Ba5Bi2O2(001) slab (Pnma), slab: large by the study of adsorption in HSE06+D4 (starting from r2SCAN's structures) (remark: at this coverage) → H adsorption energy (HSE06+D4) 0.04 eV
RuCuGa2(110) slab (Fm-3m) by the study of adsorption in HSE06+D4 (starting from r2SCAN's structures) → H adsorption energy (HSE06+D4) -0.55 eV, N adsorption energy (HSE06+D4) 1.08 eV, ΔE_H* − ΔE_N* at the HSE06-D4 level -1.63 eV
LiHf3N4(100) slab (I4/mmm) by the study of adsorption in HSE06+D4 (starting from r2SCAN's structures) → H adsorption energy (HSE06+D4) -0.06 eV
LaCu3(10-10) slab (P6_3/mmc) by the study of adsorption in HSE06+D4 (starting from r2SCAN's structures) → H adsorption energy (HSE06+D4) -0.55 eV